DFT results

orthorhombic cesium thallium antimonide Cs₄TlSb₃ (Pmm2, No. 25)
functional: r2SCAN
energy of formation: -0.5 eV per atom

monoclinic niobium manganese telluride NbMn₂Te₆ (C2/m, No. 12)
functional: HSE06
remark: doubtful: it includes the strain energy of another functional's geometry
energy of formation: -0.3 eV per atom

CuAg (Pmma)
functional: MACE-MPA-0 (machine-learned potential)
energy of formation: 0.1 eV per atom

tetragonal silver calcium aluminum telluride AgCa₂AlTe₄ (I-42m, No. 121)
functional: r2SCAN+rVV10
energy of formation: -1.0 eV per atom

monoclinic ordered ZrIrSi₀.₇₅Ge₀.₂₅ (Pm, No. 6)
functional: r2SCAN+rVV10
energy of formation: -1.2 eV per atom

rhombohedral H₆NiO₃F₃ (R3m, No. 160)
functional: PBEsol
energy of formation: -1.3 eV per atom

Zr2ScN (P63/mmc)
functional: r2SCAN
remark: doubtful: it includes the strain energy of another functional's geometry
energy of formation: -1.0 eV per atom

rhombohedral ordered LiMg₀.₅Zn₀.₅N (R3m, No. 160)
functional: rev-vdW-DF2
remark: doubtful: it includes the strain energy of another functional's geometry
energy of formation: -0.6 eV per atom

Zr8Co6PdPt (P2/m)
functional: TM
remark: doubtful: it includes the strain energy of another functional's geometry
energy of formation: -0.4 eV per atom

monoclinic ordered Ga₂S₀.₅Te₂.₅ (C2/m, No. 12)
functional: BEEF-vdW
remark: doubtful: it includes the strain energy of another functional's geometry
energy of formation: -0.1 eV per atom

tetragonal ZrScTi₂Ni₈Zn₄ (I4/mmm, No. 139)
functional: PET-OMat-S (machine-learned potential)
energy of formation: -0.4 eV per atom

monoclinic SbPTe₃ (C2/m, No. 12)
functional: r2SCAN+rVV10
remark: doubtful: it includes the strain energy of another functional's geometry
energy of formation: 0.0 eV per atom

Cs2Rb2KCuAs2 (R-3m)
functional: MACE-MPA-0 (machine-learned potential)
energy of formation: -0.3 eV per atom

orthorhombic manganese phosphide Mn₃P (Cmcm, No. 63)
functional: PBEsol
remark: not the ground state
energy of formation: -0.4 eV per atom

tetragonal Sc₄ZrLi₅ intermetallic (P4/mmm, No. 123)
functional: rev-vdW-DF2
remark: doubtful: it includes the strain energy of another functional's geometry
energy of formation: 0.3 eV per atom

monoclinic Hf₂Te₃SCl₄ (Cm, No. 8)
functional: rev-vdW-DF2
energy of formation: -1.3 eV per atom

tetragonal ZrTiMoPd intermetallic (P4mm, No. 99)
functional: HSE06
remark: doubtful: it includes the strain energy of another functional's geometry
energy of formation: -0.4 eV per atom

orthorhombic ordered Fe₇Al₀.₅Ga₀.₅ (Cmmm, No. 65)
functional: HSE06
remark: doubtful
energy of formation: -0.1 eV per atom

monoclinic ordered Sn₀.₃₇₅Ge₀.₆₂₅Se (Cm, No. 8)
functional: HSE06
remark: doubtful: it includes the strain energy of another functional's geometry
energy of formation: -0.2 eV per atom

tetragonal LaRhNiSnSb (P4/nmm, No. 129)
functional: rMS-RPBEl
remark: doubtful: it includes the strain energy of another functional's geometry
energy of formation: -0.8 eV per atom

V2Ir3Hg (P4/mmm)
functional: optB88-vdW
remark: doubtful: it includes the strain energy of another functional's geometry
energy of formation: -0.4 eV per atom

trigonal Al₆P₃AsSb₂ (P3m1, No. 156)
functional: PET-MAD-S 1.6 (machine-learned potential)
energy of formation: -0.5 eV per atom

rhombohedral Nb₂AuAl₃ intermetallic (R-3m, No. 166)
functional: LDA
remark: doubtful: it includes the strain energy of another functional's geometry
energy of formation: -0.5 eV per atom

monoclinic Pb₃Sn₃Se₄Te₂ (C2/m, No. 12)
functional: PBEsol
energy of formation: -0.4 eV per atom

tetragonal WCoPt₂ intermetallic (P4/mmm, No. 123)
functional: LDA
remark: not the ground state; doubtful: it includes the strain energy of another functional's geometry
energy of formation: -0.1 eV per atom

hexagonal Zr₆PdBi₂ intermetallic (P-62m, No. 189)
functional: LAK
remark: doubtful: it includes the strain energy of another functional's geometry
energy of formation: -0.3 eV per atom

rhombohedral titanium niobium aluminum carbide TiNb₂AlC₃ (R3m, No. 160)
functional: PBEsol
energy of formation: -0.4 eV per atom

tetragonal Mg₅CuIn intermetallic (P4/mmm, No. 123)
functional: r2SCAN
energy of formation: -0.1 eV per atom

tetragonal Cd₂TeSO₈ (P-4m2, No. 115)
functional: SevenNet-l3i5 (machine-learned potential)
energy of formation: -1.0 eV per atom

trigonal strontium magnesium lithium arsenide Sr₃Mg₂Li₂As₄ (P-3m1, No. 164)
functional: PBEsol
energy of formation: -1.0 eV per atom

WPo3Se8 (R-3m)
functional: r2SCAN+rVV10
energy of formation: -0.1 eV per atom

trigonal hafnium zirconium nitride Hf₂Zr₃N₄ (P-3m1, No. 164)
functional: r2SCAN
energy of formation: -1.8 eV per atom